We ran r2SCAN on Y2AlC (P63/mmc) (remark: the magnetic order is undecided) and found that its largest atomic magnetic moment is 0.06 μB, its volume magnetization μ_0M is 0.03 T and its magnitude of the spin polarisation P at the Fermi energy is 68 %.